(301) GaN5O14 surface (space group I-4, No. 82) by r²SCAN+rVV10 -> γ_surf 0.23 J/m²
(100) Ga26N27V surface (space group Fm-3m, No. 225) by DFT-r2SCAN -> γ_surf 1.09 J/m²
La2AgN (space group Cmcm), (110) surface by DFT-r2SCAN (remark: perhaps lowered by a distortion) -> γ_surf 0.83 J/m²
(130) CdCsLuTe3 surface (space group Cmcm, No. 63) by r²SCAN+rVV10 -> γ_surf 0.39 J/m²
(21-37) AlPd6 surface (space group R-3m, No. 166) by DFT-r2SCAN (remark: perhaps lowered by a distortion) -> γ_surf 1.50 J/m²
(01-18) OsTa4 surface (space group R-3m, No. 166) by DFT-r2SCAN -> γ_surf 3.01 J/m²
(101) CaGeN2 surface (space group I-42d, No. 122) by r²SCAN+rVV10 -> γ_surf 1.80 J/m²
(0001) IrNaSe2 surface (space group R-3m, No. 166) by r²SCAN+rVV10 (remark: may be polar) -> γ_surf 1.07 J/m²
(101) DyRhSb surface (space group Pnma, No. 62) by DFT-r2SCAN -> γ_surf 1.14 J/m²
(-121) Cu5Pd4Si surface (space group P-1, No. 2) by DFT-r2SCAN -> γ_surf 1.59 J/m²
(111) Ba2O6PaSc surface (space group Fm-3m, No. 225) by DFT-r2SCAN -> γ_surf 1.47 J/m²
(0001) PbSb2Te4 surface (space group R-3m, No. 166) by r²SCAN+rVV10 -> γ_surf 0.16 J/m²
(0001) NiRh3 surface (space group P63/mmc, No. 194) by DFT-r2SCAN -> γ_surf 2.10 J/m²
rubidium hydrogen sulfide (RbSH) (space group P21/m, No. 11), (110) facet by r²SCAN+rVV10 -> γ_surf 0.18 J/m²
LaAgSi2 (space group Cmcm), (021) surface by DFT-r2SCAN -> γ_surf 1.08 J/m²
(0001) Li2N2Sn surface (space group P-3m1, No. 164) by DFT-r2SCAN -> γ_surf 0.53 J/m²